{"compound": "B₄PAsSb₂", "space_group": "I4̄2m", "method": "DFT-PBEsol", "volume per atom [Å3/atom]": 15.0}
{"compound": "Ca₂Au₂AsBi", "space_group": "P3m1", "method": "PET-MAD-S 1.6 (machine-learned potential)", "volume per atom [Å3/atom]": 24.5}